Computed values

rev-vdW-DF2 gives an ordered monolayer of the carboxylic acid C19H38O2 (R-COOH → RCOO* + H*, R = octadecyl, H* on a surface anion) on ZrO₂(001) (monoclinic, clean surface) (Γ = 2.48 molecules nm⁻², 2/cell) (remark: includes a rearrangement of the surface) a number of gauche bonds in the tails of 0 per cell, a mean number of bonds to the surface of 3 per molecule and a mean bond length from the molecule's O to the surface's Zr of 2.33 Å.
rev-vdW-DF2 predicts that an ordered monolayer of the thiol C18H38S (R-SH → RS* + ½ H2, R = octadecyl) on pristine (100) face of ZrN (Γ = 4.77 molecules nm⁻², 1/cell) has a number of gauche bonds in the tails of 0 per cell, a mean number of bonds to the surface of 2 per molecule and a mean bond length from the molecule's S to the surface's Zr of 2.74 Å.
rev-vdW-DF2 gives an ordered monolayer of the carboxylic acid C19H38O2 (R-COOH → RCOO* + H*, R = octadecyl, H* on a surface anion) on β-Ga₂O₃, clean (010) surface (Γ = 2.91 molecules nm⁻², 2/cell) a number of gauche bonds in the tails of 0 per cell, a mean number of bonds to the surface of 2 per molecule and a mean bond length from the molecule's O to the surface's Ga of 2.02 Å.
rev-vdW-DF2 predicts that an ordered monolayer of the carboxylic acid C11H5F17O2 (R-COOH → RCOO* + H*, R = 1H,1H,2H,2H-perfluorodecyl, H* on a surface anion) on bare tetragonal SrTiO3(001), TiO2-ended (1.65 molecules per nm², 1 per cell) has a number of gauche bonds in the tails of 1 per cell, a mean number of bonds to the surface of 3 per molecule, a mean bond length from the molecule's O to the surface's Ti of 2.07 Å and a bond length from the molecule's F to the surface's Ti of 2.59 Å.
rev-vdW-DF2 predicts that an ordered monolayer of the thiol C6H5F9S (R-SH → RS* + ½ H2, R = 1H,1H,2H,2H-perfluorohexyl) on bare Ta(110) (2.61 molecules per nm², 1 per cell) has a number of gauche bonds in the tails of 0 per cell, a mean number of bonds to the surface of 4 per molecule and a mean bond length from the molecule's S to the surface's Ta of 2.59 Å.
rev-vdW-DF2 predicts that an ordered monolayer of the sulfonic acid C12H26O3S (R-SO3H → RSO3* + ½ H2, R = dodecyl) on Pt(111) (clean surface) (Γ = 5 molecules nm⁻², 1/cell) (remark: includes a rearrangement of the surface) has a number of gauche bonds in the tails of 0 per cell, a mean number of bonds to the surface of 2 per molecule and a mean bond length from the molecule's O to the surface's Pt of 2.19 Å.
rev-vdW-DF2 gives an ordered monolayer of the aminosilane C22H49NSi (O-H* + R-SiMe2(NMe2) → O-SiMe2R* + HNMe2, R = octadecyl) on hydroxylated monoclinic HfO₂(1̄11) with terminal and bridging OH densities of 2.3 and 2.3 nm⁻² respectively (Γ = 2.29 molecules nm⁻², 1/cell) a number of gauche bonds in the tails of 0 per cell, a mean number of bonds to the surface of 1 per molecule and a bond length from the molecule's Si to the surface's O of 1.66 Å.
rev-vdW-DF2 gives an ordered monolayer of the sulfonic acid C18H38O3S (R-SO3H → RSO3* + H*, R = octadecyl, H* on a surface anion) on pristine (100) face of MgO (Γ = 3.25 molecules nm⁻², 2/cell) a number of gauche bonds in the tails of 0 per cell, a mean number of bonds to the surface of 2.5 per molecule and a mean bond length from the molecule's O to the surface's Mg of 2.16 Å.
rev-vdW-DF2 gives an ordered monolayer of the thiol C18H38S (R-SH → RS* + H*, R = octadecyl, H* on a surface anion) on bare rutile GeO₂(110) (Γ = 2.8 molecules nm⁻², 1/cell) (remark: sensitive to the slab's thickness) a number of gauche bonds in the tails of 0 per cell, a mean number of bonds to the surface of 1 per molecule and a bond length from the molecule's S to the surface's Ge of 2.31 Å.
rev-vdW-DF2 gives an ordered monolayer of the thiol C6H5F9S (R-SH → RS* + ½ H2, R = 1H,1H,2H,2H-perfluorohexyl) on pristine (110) face of RuAl (Γ = 2.66 molecules nm⁻², 1/cell) (remark: r2SCAN+rVV10's magnetism here may be an artefact) a number of gauche bonds in the tails of 0 per cell, a mean number of bonds to the surface of 2 per molecule and a mean bond length from the molecule's S to the surface's Ru of 2.33 Å.
rev-vdW-DF2 gives an ordered monolayer of the carboxylic acid C12H25NO2 (R-COOH → RCOO* + ½ H2, R = 11-aminoundecyl) on bare W(110) (4.72 molecules per nm², 1 per cell) (remark: a carboxylate has bent over, and binds through its carbon too) a number of gauche bonds in the tails of 0 per cell, a mean number of bonds to the surface of 6 per molecule, a mean bond length from the molecule's O to the surface's W of 2.18 Å and a mean bond length from the molecule's C to the surface's W of 2.47 Å.
rev-vdW-DF2 predicts that an ordered monolayer of the phosphonic acid C12H27O3P (R-PO(OH)2 → RPO3H* + H*, R = dodecyl, H* on a surface anion) on pristine (110) face of RuO₂ (Γ = 2.55 molecules nm⁻², 1/cell) (remark: r2SCAN+rVV10's magnetism here may be an artefact; without spin, though the layer may be magnetic) has a number of gauche bonds in the tails of 0 per cell, a mean number of bonds to the surface of 2 per molecule and a mean bond length from the molecule's O to the surface's Ru of 2.06 Å.
rev-vdW-DF2 predicts that an ordered monolayer of the amine C8H19N (R-NH2 → RNH2*, R = octyl) on bare NiAl(110) (3.46 molecules per nm², 2 per cell) has a number of gauche bonds in the tails of 0 per cell, a mean number of bonds to the surface of 1 per molecule and a mean bond length from the molecule's N to the surface's Al of 2.13 Å.
rev-vdW-DF2 gives an ordered monolayer of the phosphonic acid C12H27O3P (R-PO(OH)2 → RPO3H* + H*, R = dodecyl, H* on a surface anion) on bare (11̄02) surface of α-Al₂O₃ (Γ = 4.11 molecules nm⁻², 1/cell) a number of gauche bonds in the tails of 0 per cell, a mean number of bonds to the surface of 2 per molecule and a mean bond length from the molecule's O to the surface's Al of 1.85 Å.
rev-vdW-DF2 gives an ordered monolayer of the phosphonic acid C6H6F9O3P (R-PO(OH)2 → RPO3H* + H*, R = 1H,1H,2H,2H-perfluorohexyl, H* on a surface anion) on bare AlN(10-10) (2.59 molecules per nm², 2 per cell) (remark: protons moved, so the layer isn't quite the equation's product) a number of gauche bonds in the tails of 1 per cell, a mean number of bonds to the surface of 2 per molecule and a mean bond length from the molecule's O to the surface's Al of 1.76 Å.
rev-vdW-DF2 gives an ordered monolayer of the phosphonic acid C8H19O3P (R-PO(OH)2 → RPO3H* + H*, R = octyl, H* on a surface anion) on pristine (101̄0) face of GaN (Γ = 3.04 molecules nm⁻², 1/cell) (remark: protons moved, so the layer isn't quite the equation's product) a number of gauche bonds in the tails of 0 per cell, a mean number of bonds to the surface of 2 per molecule and a mean bond length from the molecule's O to the surface's Ga of 1.85 Å.